First-principles data

At the TASK level, interstitial carbon near the 4H-SiC(11-20)/SiO2 interface (0.9 Å into the amorphous SiO2 from interface 1, bonded to 1 C + 1 O at charge +2, bonded to 1 O at charge -2) (remark: one site in one model; a metastable level in HSE06; includes a wider rearrangement of the stack; the defect moves or rebonds away from this site; not converged with the cell's size; its depth differs with its charge; the same calculation in HSE06 missed its lab check) shows an E(0/-1) − E_V in terms of the 4H-SiC valence band edge of 2.95 eV and an E(-1/-2) − E_V in terms of the 4H-SiC valence band edge of 2.11 eV.